At the DFT-r2SCAN level, Ir3InGa2 in P4/mmm shows a formation energy per atom of -0.36 eV/atom.
At the DFT-r2SCAN level, Zr2Ni3Rh3 in Pmmm shows a formation energy per atom of -0.60 eV/atom.
At the DFT-r2SCAN level, RhSbTe in P21/c shows an intraband plasma frequency of 1.31 eV, a square root of the mean-square Fermi velocity of 3.79 ×10⁵ m/s, a ρλ of 113 ×10⁻¹⁶ Ω m², a min. plasma freq. of 1.24 eV, an ω_p,max of 1.42 eV and a ρλ along the most favorable axis of 100 ×10⁻¹⁶ Ω m².
At the r2SCAN+rVV10 level, Nb2NiSe2S4 in C2/m shows a mean Bader effective charge Q_B of Ni of 0.49 e, a mean Bader effective charge Q_B of Nb of 1.81 e, a mean Bader effective charge Q_B of Se of -0.63 e and a mean Bader effective charge Q_B of S of -0.71 e.
At the DFT-r2SCAN level, KBa4B3N6 in Im-3m shows an energy separation between the two highest valence bands of 0.00 eV.
At the r2SCAN+rVV10 level, Cs2K3NpS6 in C2/m shows a Cs 5p orbital occupancy per atom of 6.0, an occupied Cs 5p band center relative to the valence band maximum of -7.66 eV, a K 3p orbital occupancy per atom of 6.0, an occupied K 3p band center relative to the valence band maximum of -13.27 eV, a Np 6d orbital occupancy per atom of 3.0 and a Np 5f orbital occupancy per atom of 3.9.
According to DFT-r2SCAN, Ba2ZnS2F2 in P-4m2 has a band gap pressure coefficient of 31.7 meV/GPa, a calculated change in band gap per unit volumetric strain of -1.86 eV, a calculated direct band gap deformation potential ∂E_g,dir/∂ln V of -1.86 eV and an inverse volume compressibility of 58.5 GPa.
According to DFT-r2SCAN, Sc2PtAl3 in P63/mmc has a Sc magnetic moment of 0.32 Bohr magnetons and a Pt magnetic moment of 0.05 Bohr magnetons.
At the DFT-HSE06 level, RbBaCu2F8 in I-4 shows a calculated bandgap of 0.83 eV.
According to r2SCAN shifted to the HSE06 gap, Rb2NaBiF6 in Fm-3m has a RI (long-wavelength limit) of 1.54, an optical dielectric constant of 2.37, a real refractive index (589 nm) of 1.55, an Abbe value of 47, a threshold energy for direct absorption of 1 per micrometer of 6.49 eV and a calculated excess of the optical onset over the energy gap of 0.09 eV.
According to r2SCAN+SOC, NaSn(HPO4)F in Pnma has a valence-band spin splitting of 0.00 meV, a valence-band linear Rashba/Dresselhaus spin-splitting coefficient of 0.00 eV Å, a conduction band spin-splitting energy of 0.00 meV and a conduction-band spin-splitting coefficient α of 0.00 eV Å.
At the DFT-r2SCAN level, HfNbSnC in P-3m1 shows a nearest-neighbour bond length d(Nb–C) of 2.21 Å, a nearest-neighbour bond length d(Hf–C) of 2.27 Å and a nearest-neighbour bond length d(Nb–Sn) of 2.98 Å.